First-principles data

| formula | space group | system | theory | density of states within about 0.4 eV of the Fermi level [states/eV per atom] |
|---|---|---|---|---|
| Nb-Mo-Pt compound NbMoPt14 | P4/mmm | neutral vacant Pt site (VPt) (site 1 of 5), 32-atom host supercell | r2SCAN | 0.904 |